Simulation summary

[DFT-r2SCAN] cubic Zr6Ni7Al16 (Fm-3m): absorptive part of the interband relative permittivity at 0.5 eV = 41, absorptive part of the interband relative permittivity at 0.75 eV = 30, absorptive part of the interband relative permittivity at 1 eV = 20, absorptive part of the interband relative permittivity at 1.25 eV = 27, absorptive part of the interband relative permittivity at 1.5 eV = 29, absorptive part of the interband relative permittivity at 2 eV = 26
[r2SCAN+rVV10] monoclinic K2TlPaTe4 (P2/m): electron mass parallel to the b-axis = 3.7 m₀
[DFT-r2SCAN] orthorhombic Hf2ZrCu4Si4 (Immm): Zr NQCC (absolute value) = 11.0 MHz, position of the highest-frequency peak in the zirconium NQR spectrum = 3.00 MHz, Cu-site V_zz = -1.76 ×10²¹ V/m², EFG asymmetry (Cu) = 0.65, Cu NQCC (absolute value) = 9.37 MHz, position of the highest-frequency peak in the copper NQR spectrum = 5.00 MHz
[DFT-r2SCAN] BaSr4 (R-3m): logarithmic derivative of the magnetic moment with respect to volume = 0.36, modulus of hydrostatic compression = 11.2 GPa